* OH-terminated a-MoO3 (4.1 OH/nm²) as a model for molybdenum native oxide, reaction [C5H4N]H* + Ru(EtCp)2 → [C5H4N]Ru(EtCp)* + EtCpH (Ru(EtCp)2 = bis(ethylcyclopentadienyl)ruthenium) at a full inhibitor layer of pyridine (bound by pyridine → C5H4N* + H*; 2.0 per nm²), 1.46 nm² cell, gas at 10 Pa: transition-state theory on optB88-vdW//r²SCAN+rVV10 (remark: not checked against measurements; a structure isn't fully relaxed; from a constrained structure, not a true saddle; its electronic state is in doubt; one patch of a glass that a learned potential made; with estimated vibrations) log10 of the rate constant from the adsorbed state in s⁻¹ at 250 °C -15.6
* native-oxide model for ruthenium consisting of a disordered RuO2 layer on Ru(0001) with 3.8 OH per square nanometre, reaction AlMe2(OiPr) → C5H12AlO* + H* (by C-H scission; AlMe2(OiPr) = isopropoxodimethylaluminium), 1.57 nm² cell: rev-vdW-DF2//r²SCAN+rVV10 (remark: r2SCAN+rVV10 missed its lab check on barriers; a structure isn't fully relaxed; its electronic state is in doubt; one patch of a glass that a learned potential made; other bonds change too; the reference surface relaxed to a lower form) saddle-point energy relative to the isolated reactants -0.70 eV
* α-cristobalite SiO2(101) slab terminated with chlorine at 4.9 atoms/nm², reaction MoOCl4 → MoOCl3* + Cl* (opening one of the surface's Si-O bonds), 1.63 nm² cell: HSE06-D3(BJ)//r²SCAN+rVV10 (remark: not checked against measurements) reaction energy to the adsorbed products, relative to the separated reactants 1.30 eV
* clean (100) surface of TiN, tricarbonyl(1,3-cyclohexadiene)ruthenium adsorbed on a full inhibitor layer of aniline (bound by aniline → C6H6N* + ½ H2; 4.5 per nm²), less one molecule per cell,, 1.78 nm² cell: transition-state theory on r²SCAN+rVV10 (remark: not checked against measurements; with estimated vibrations) lg(k_des/s⁻¹), molecular desorption, T = 150 °C 12.3